Computed values

We ran GGA-PBEsol on ordered SrMn₂Sn₀.₅Si₁.₅ (Amm2, orthorhombic) and found that its formation energy is -0.27 eV per atom.

When Mg₄Pd₃Cu (Cmmm, orthorhombic) is calculated with HSE12s, the computed band gap is 0.00 eV.

We ran GGA-PBEsol on ZnSiPBi (Cc) (remark: without LO-TO splitting) and found that its highest zone-center phonon is 447 cm⁻¹.

We ran MACE-MPA-0 (machine-learned potential) on SrRuO3 (P63mc) and found that its formation energy is -1.87 eV per atom.

We ran SevenNet-0 (machine-learned potential) on CaYPTe (R3m, rhombohedral) (lattice fixed to that of CaLaPTe) and found that its shear modulus (Hill average) is 24.30 GPa, its Young's modulus (Hill average) is 61.40 GPa, its elastic constant C11 is 74.66 GPa, its elastic constant C12 is 26.40 GPa, its elastic constant C13 is 26.70 GPa and its elastic constant C33 is 79.93 GPa.

We ran r²SCAN on TiN (P-6m2) (on the lattice of MoN) and found that its longitudinal speed of sound in a polycrystal is 9.493 km/s, its transverse speed of sound in a polycrystal is 5.727 km/s and its elastic Debye temperature is 871.7 K. Experimentally, unstrained TiN (Fm-3m) has a longitudinal speed of sound of 9.4 km/s (Brillouin scattering), a transverse speed of sound of 5.72 km/s (Brillouin scattering) and a Debye temperature of 650 K.

We ran GGA-PBEsol on Mg₂PtPd₃ (Cmmm, orthorhombic) (biaxial ε_∥ = +2.25%, (001) plane) and found that its density of states within about 0.2 eV of the Fermi level is 0.430 states/eV per atom, its energy relative to the unstrained cell is 4.306 meV/atom and its mean in-plane stress, positive in tension is 2.024 GPa.

When AlRhH₆ (R3̄m, rhombohedral) is calculated with HSE, the computed band gap is 0.00 eV.

We ran r²SCAN+rVV10 on ordered Ba₀.₅Ca₀.₅HfO₃ (Fm3̄m, cubic) and found that its formation energy is -3.62 eV per atom.

We ran vdW-DF2 on Lu₂ScAlO₆ (C2/m, monoclinic) and found that its hole mass (harmonic mean over directions) is 1.322 m_e.

When Ti₅Co₄Al (P4/mmm, tetragonal) is calculated with DFT-LDA (remark: doubtful: it relaxed to a cell whose proportions differ from the given one's by over 8%), the bulk modulus is 176 GPa.

We ran r²SCAN on Cu₄Zn₅ (I4/mmm, tetragonal) (biaxial ε_∥ = +1%, (001) plane) and found that its density of states within about 0.2 eV of the Fermi level is 0.213 states/eV per atom and its mean in-plane stress, positive in tension is 0.648 GPa.